compound & space group & case & theory & result \\
\hline
orthorhombic Cu2HgGeSe3Te & Amm2 & - & r²SCAN & lattice constant a 8.375 Å; lattice constant b 8.333 Å; lattice constant c 11.28 Å; density 6.452 g/cm³; mean distance to the nearest neighbour 2.469 Å; mean distance from Hg to its 4 nearest neighbours 2.736 Å \\
chalcostibite CuSbS2 & Pnma & vanadium substitutional on Cu, 1 in every 8 substituted & r²SCAN & lattice constant a 6.157 Å; lattice constant b 3.792 Å; lattice constant c 14.43 Å; mean distance from the doped site to its 4 nearest neighbours 2.349 Å; change in volume per atom 0.244 % \\
monoclinic In3GaSe2S2 & Pm & Br substitutional on Se (BrSe) (next to 3 In), 12.5% Br-doped & r²SCAN+D3(BJ) & lattice constant a 6.747 Å; lattice constant b 3.868 Å; lattice constant c 8.513 Å; mean distance from the doped site to its 3 nearest neighbours 2.806 Å; change in volume per atom 0.583 % \\
hexagonal Nb4AlC2As & P-6m2 & - & r²SCAN & lattice constant a 3.230 Å; lattice constant c 12.86 Å; density 7.113 g/cm³; mean distance to the nearest neighbour 2.342 Å; shortest distance between two atoms 2.193 Å \\
rhombohedral ZrGe2N4 & R3m & Sb substitutional on Ge (SbGe) (3-fold site), 1 in every 8 substituted & r²SCAN & lattice constant a 6.063 Å; lattice constant c 15.48 Å; mean distance from the doped site to its 3 nearest neighbours 2.043 Å; change in volume per atom 3.021 % \\
BiSb5Se2Te7 & P3m1 & - & r²SCAN+D3(BJ) & lattice constant a 4.243 Å; lattice constant c 30.61 Å \\
tetragonal Ta3S2 (tantalum sulfide) & I4/mmm & - & r²SCAN+D3(BJ) & lattice constant a 3.307 Å; lattice constant c 15.49 Å \\
monoclinic Ta4NbN5 (tantalum niobium nitride) & Cm & vanadium substitutional on Ta (site 3 of 4), 1 in every 12 substituted & r²SCAN & lattice constant a 12.55 Å; lattice constant b 2.929 Å; lattice constant c 5.828 Å; mean distance from the doped site to its 6 nearest neighbours 2.200 Å; change in volume per atom -1.196 % \\
stannite Cu2ZnGeSe4 & - & As substitutional on Cu (AsCu), 1 in every 8 substituted & r²SCAN & lattice constant a 5.647 Å; lattice constant c 11.39 Å; mean distance from the doped site to its 4 nearest neighbours 2.617 Å; change in volume per atom 4.246 % \\
monoclinic Sc4BBr3Cl2 & C2/m & - & r²SCAN & lattice constant a 16.74 Å; lattice constant b 3.648 Å; lattice constant c 7.613 Å; density 3.665 g/cm³; mean distance to the nearest neighbour 2.519 Å; β of the conventional cell 102.4 ° \\
orthorhombic intermetallic CaAg2In2 & Fmmm & Na substitutional on Ca (NaCa), 1 in every 6 substituted & GGA-PBEsol & lattice constant a 6.070 Å; lattice constant b 6.106 Å; lattice constant c 25.10 Å; mean distance from the doped site to its 16 nearest neighbours 3.580 Å; change in volume per atom 0.093 % \\
τ-Co23B6 & - & Mn substitutional on Co (MnCo) (next to 12 Co), 1 in every 23 substituted & GGA-PBEsol & lattice constant a 10.29 Å; mean distance from the doped site to its 12 nearest neighbours 2.474 Å; change in volume per atom 0.422 % \\